Compound  Symmetry  Method  Average volume per atom [Å³ per atom]
trigonal Cu2MoTi3  P-3m1  EAM (force field)  15.7